Crystal  Symmetry  System  Method  Result  experimental value
Hf<sub>4</sub>SiCN<sub>2</sub>  C2/m  -  DFT (PBE)  lattice parameter along the a axis 10.80 Å; lattice parameter b 3.185 Å; length of lattice vector c 7.035 Å  -
kesterite-type CZTS  -  -  DFT (PBEsol)  lattice parameter along the a axis 5.380 Å; length of lattice vector c 10.75 Å  a = 5.434, c = 10.838 Å (single crystal, off-stoichiometric, Cu/(Zn+Sn)=0.99, Zn/Sn=0.90)
rhombohedral ZIS  R3m  -  r2SCAN+D3(BJ)  lattice parameter along the a axis 3.874 Å; length of lattice vector c 36.63 Å; density 4.429 g/cm^3; mean nearest-neighbor separation 2.436 Å; avg. interlayer spacing 12.21 Å  a = 3.85, c = 37.06 Å (hexagonal cell), density 4.42 g/cm³ ((III)a layered polytype)
ZrGeTe  P4/nmm  Hf<sub>Zr</sub> center, 6.25% Hf substitution  DFT (PBEsol)  lattice parameter along the a axis 3.865 Å; length of lattice vector c 8.454 Å; mean dopant–neighbour distance over the 9 closest atoms 2.919 Å; volumetric strain based on volume per atom -0.133 %  -
BiSb3Te6  -  sheet  DFT (PBEsol)  lattice parameter along the a axis 4.259 Å; lattice parameter b 7.399 Å; mean nearest-neighbor separation 3.009 Å; height difference Δz between the highest and lowest atoms 7.409 Å; mean Te–neighbor distance (3 nearest neighbors) 3.046 Å  -
CuInSe2  P-4m2  Zn substituting for In, 1 in 8  r2SCAN meta-GGA  lattice parameter along the a axis 4.093 Å; length of lattice vector c 5.765 Å; mean dopant–neighbour distance over the 4 closest atoms 2.468 Å; volumetric strain based on volume per atom -1.783 %  -
δ′-niobium nitride  P6<sub>3</sub>/mmc  -  r2SCAN meta-GGA  lattice parameter along the a axis 2.969 Å; length of lattice vector c 5.584 Å  a = 2.968, c = 5.535 Å (δ', anti-NiAs type, nominal formula, NbNx)
FeVSi2  P21  -  DFT (PBEsol)  lattice parameter along the a axis 4.554 Å; lattice parameter b 4.545 Å; length of lattice vector c 4.569 Å; density 5.724 g/cm^3; mean nearest-neighbor separation 2.303 Å; angle between the a and c axes of the conventional cell 91.61 degrees  -
PdNiGeSi  Pmm2  Cu<sub>Ni</sub> center, 25% Cu substitution  DFT (PBEsol)  lattice parameter along the a axis 3.319 Å; length of lattice vector c 4.967 Å; mean dopant–neighbour distance over the 10 closest atoms 2.643 Å; volumetric strain based on volume per atom 1.264 %  -
Cs<sub>2</sub>BiSbO<sub>4</sub>  C2  N<sub>O</sub> center (next to 1 Sb), 25% N substitution  DFT (PBE)  lattice parameter along the a axis 8.530 Å; lattice parameter b 9.893 Å; length of lattice vector c 6.031 Å; mean distance between the dopant and the closest atom 2.022 Å; volumetric strain based on volume per atom 3.497 %  -
GeSiC2  P3m1  -  PBE+D3(BJ)  lattice parameter along the a axis 3.177 Å; length of lattice vector c 6.653 Å  -
Fe5ZnO8  F-43m  -  DFT (PBEsol)  lattice parameter along the a axis 8.334 Å  -